Simulation summary

With r2SCAN+rVV10, we obtain for Ge substituting for Sn in RhSn2 [I4/mcm] (1 in 16) a DOS within ~0.4 eV of E_F of 0.348 states/eV per atom. Calculations on AgCu₇ [P2/m, #10] with DFT (LDA) yield a DOS within ~0.4 eV of E_F of 0.275 states/eV per atom. With r2SCAN+rVV10, we obtain for a neutral Fe antisite on the Si site in Mn₄Fe₂GeSi [P4̄m2, #115] (32-atom host supercell) a DOS within ~0.4 eV of E_F of 0.684 states/eV per atom, a spin polarisation of the electronic states near the Fermi level of -3.91 %, a total spin magnetic moment of the cell of 67.61 μB and a largest local spin magnetic moment μ_spin of 3.349 μB. Calculations on a neutral Pt vacancy (site 2 of 2) in Zr2Pt3Se10 [P-3m1] (45-atom cell) with vdW-DF2 yield a DOS within ~0.4 eV of E_F of 0.229 states/eV per atom. With DFT-HSE06, we obtain for V2Cr3 [I4/mmm] a DOS within ~0.4 eV of E_F of 0.578 states/eV per atom. Calculations on N replacing S (next to 2 Mn and 1 Ni) in MnNiS₄ [Imma, #74] (x_N = 12.5%) with HISS (remark: not the ground state) yield a DOS within ~0.4 eV of E_F of 0.141 states/eV per atom, a spin polarisation of the electronic states near the Fermi level of 99.72 % and a total spin magnetic moment of the cell of 5 μB. Calculations on Ca₃Au₄Zn₂In₂ [P3̄m1, #164] with AM05 yield a DOS within ~0.4 eV of E_F of 0.473 states/eV per atom. Calculations on LaCr₂Ge₂C [P4/mmm, #123] with DFT-PBEsol yield a DOS within ~0.4 eV of E_F of 0.716 states/eV per atom, a spin polarisation of the electronic states near the Fermi level of 3.02 % and a largest local spin magnetic moment μ_spin of 0.537 μB. With DFT-r2SCAN, we obtain for Mo replacing Pd in L12 PdCu₃ (substituted fraction x = 1/8) a DOS within ~0.4 eV of E_F of 0.471 states/eV per atom. With DFT (LDA), we obtain for Ca₃Cu₂Al₇ [C2/m, #12] a DOS within ~0.4 eV of E_F of 0.388 states/eV per atom. With WC, we obtain for VZn3Pt5 [Imm2] a DOS within ~0.4 eV of E_F of 0.669 states/eV per atom. Calculations on neutral interstitial N in YNi₁₁Si [C2/m, #12] (26-atom host supercell) with DFT-PBEsol yield a DOS within ~0.4 eV of E_F of 1.417 states/eV per atom, a spin polarisation of the electronic states near the Fermi level of -10.77 % and a largest local spin magnetic moment μ_spin of 0.168 μB. Calculations on the neutral Sr self-interstitial in Sr₂PtNi₃Ge₄ [P4̄m2, #115] (30-atom host supercell) with DFT-HSE06 yield a DOS within ~0.4 eV of E_F of 0.326 states/eV per atom. Calculations on a neutral Se monovacancy (site 1 of 4) in TiSn₂TaSe₈ [C2/m, #12] (24-atom host supercell) with optB88-vdW yield a DOS within ~0.4 eV of E_F of 0.397 states/eV per atom. Calculations on Si replacing As (site 3 of 3) in U₂Cu₂As₃O [P4/nmm, #129] (x_Si = 16.7%) with DFT (LDA) yield a DOS within ~0.4 eV of E_F of 1.437 states/eV per atom, a spin polarisation of the electronic states near the Fermi level of 72.04 %, a total spin magnetic moment of the cell of 7.386 μB and a largest local spin magnetic moment μ_spin of 2.041 μB. Calculations on La₂Ir₂Cu [C2/m, #12] with DFT-r2SCAN yield a DOS within ~0.4 eV of E_F of 0.566 states/eV per atom. With DFT-r2SCAN, we obtain for a neutral C monovacancy (site 3 of 4) in Hf₆NbC₇ [R3̄m, #166] (42-atom host supercell) a DOS within ~0.4 eV of E_F of 0.188 states/eV per atom. With DFT-PBEsol, we obtain for In replacing Ge (next to 1 C) in SnGe₄C [Cm, #8] (x_In = 4.17%) a DOS within ~0.4 eV of E_F of 0.147 states/eV per atom. Calculations on MnRuBi₄ [P2/m, #10] with vdW-DF-cx yield a DOS within ~0.4 eV of E_F of 0.672 states/eV per atom, a spin polarisation of the electronic states near the Fermi level of -21.51 % and a largest local spin magnetic moment μ_spin of 3.616 μB. Calculations on A15 V₃Pd [Pm3̄n, #223] with vdW-DF3-opt2 yield a DOS within ~0.4 eV of E_F of 1.357 states/eV per atom. Calculations on BaAg2Ge2 [Fmmm] with optB88-vdW yield a DOS within ~0.4 eV of E_F of 0.388 states/eV per atom. Calculations on Y substituting for Pd in PdIn [Pm-3m] (1 in 16) with TM yield a DOS within ~0.4 eV of E_F of 0.420 states/eV per atom. With DFT-PBEsol, we obtain for Ni₁₇Si [Amm2, #38] (two solute atoms near each other) a DOS within ~0.4 eV of E_F of 1.523 states/eV per atom, a spin polarisation of the electronic states near the Fermi level of -55.55 %, a total spin magnetic moment of the cell of 16.95 μB, a largest local spin magnetic moment μ_spin of 0.659 μB and a pair association energy (negative favors association) of 0.223 eV. Calculations on a neutral Pt monovacancy (8-fold site) in MgTi₂Pt₂CuZn₂ [P4̄m2, #115] (32-atom host supercell) with optB88-vdW yield a DOS within ~0.4 eV of E_F of 0.621 states/eV per atom.